DFT results

* MgPb3TeS2Se in P1, at 1 GPa: SCAN0 calculated smallest direct gap 2.347 eV
* Rb2TiClBr5 in I4mm: optB88-vdW volume 31 Å³/atom